Calculated properties

When face-centered cubic Al(100) on a high-temperature BaGeO₃(001) substrate is calculated with r2SCAN+rVV10, the shortest interatomic distance across the interface is 1.86 Å and the interface dipole Δ is 2.58 eV.